{"compound": "Ba1 F7 H1 Sr3", "space_group": "Amm2", "method": "LAK", "remark": "doubtful: it includes the strain energy of another functional's geometry", "formation energy [eV per atom]": -3.84}
{"compound": "Bi1 Ge2 Sb3 Te8", "space_group": "Pm", "system": "2D sheet, 1 layer", "method": "SevenNet-l3i5 (machine-learned potential)", "remark": "doubtful: it includes the strain energy of another functional's geometry", "formation energy [eV per atom]": -0.13}
{"compound": "Cs1 F6 Sn1 Tl1", "space_group": "P3m1", "method": "PBE+SOC", "remark": "doubtful: it includes the strain energy of another functional's geometry", "formation energy [eV per atom]": -2.54}
{"compound": "Cd3 S3 Se1 Zn1", "space_group": "Amm2", "method": "PBE+D3", "formation energy [eV per atom]": -0.73}